Simulation summary

| Crystal | Symmetry | Functional | Remark | Alloy formation enthalpy from the P-6m2 parent compounds La2Zn2GeSn and La2Zn2GeIn [meV atom⁻¹] |
|---|---|---|---|---|
| La4Zn4Ge2InSn | #44 | MACE-MPA-0 (machine-learned potential) | doubtful: the cell and its end members may not have kept one structure | -5.033 |